Computed values

Formula  Space group  Theory  Remark  Pt4NiAl5–Pt4NiCo5 mixing energy (Cmmm endmembers as reference) [meV atom⁻¹]
Pt4NiAl2Co3  Amm2, #38  r2SCAN+rVV10  doubtful: the cell and its end members may not have kept one structure  -42.16